When a (1 1 0)-oriented surface of Ta$_2$Ir$_2$AlSb (space group I$\bar{4}$2d) (6.4 Å slab) is calculated with HSE06, the computed E$_{gap}$ is 0.0 eV.

When a Br-on-At substitution (site 1 of 4) in CdAt$_3$ (space group C2) (substitution level 1/24) is calculated with HSE06 (remark: doubtful: it includes the strain energy of another functional's geometry), the substitution energy is -0.1 eV.

When the (10-10) surface of BaCrS3 (space group P63/mmc) (22.8 Å film) is calculated with HSE06, the vacuum work function is 4.5 eV.

When MnPd2O6 (space group P-31m) is calculated with TASK, the max. atomic spin moment m$_s$ is 3.168 μB.

We ran r2SCAN on PtInGa (space group F$\bar{4}$3m) and found that its ΔH$_{mix}$ relative to PtIn$_2$ (Fm$\bar{3}$m) and PtGa$_2$ (Fm$\bar{3}$m) is 56.72 meV atom⁻¹.

When RbNaHg$_2$Br$_6$ (space group R$\bar{3}$) is calculated with MACE-MPA-0 (machine-learned potential), the average volume per atom is 39 Å³ per atom.

When FeMnPtPd$_2$Ni$_3$ (space group Pm) is calculated with MACE-MPA-0 (machine-learned potential), the shear sound speed (polycrystalline) is 2.615 km/s and the Debye temperature Θ$_D$ from the average sound velocity is 366.7 K.

We ran rMS-RPBEl on neutral interstitial O in Ga$_2$AlP$_2$As (space group Pmm2) (24-atom supercell, referenced to the pure elements) (remark: doubtful: it includes the strain energy of another functional's geometry) and found that its E$_{form}$ is -0.9 eV.

We ran WC on an atomically thin sheet of Ni$_2$Se$_3$S and found that its valence band maximum below the vacuum level is 5.2 eV.

When ZrSi$_3$S$_8$ (space group P$\bar{3}$m1) is calculated with LDA, the G$_{VRH}$ is 27.54 GPa, the aggregate Young's modulus Y (VRH) is 68.96 GPa, the elastic constant C$_{11}$ is 161.9 GPa, the elastic constant C$_{12}$ is 54.33 GPa, the elastic constant C$_{13}$ is 15.25 GPa and the elastic constant C$_{33}$ is 38.14 GPa.

When neutral interstitial H in zinc oxide (space group P3m1) (30-site supercell, μ_O at the O-rich limit) is calculated with AM05 (remark: doubtful: it includes the strain energy of another functional's geometry), the E$_{form}$ is 1.3 eV.

When A15 Ta$_3$Au is calculated with rMGGAC, the average DOS within approximately ±0.4 eV of the Fermi level is 1.055 states/eV per atom.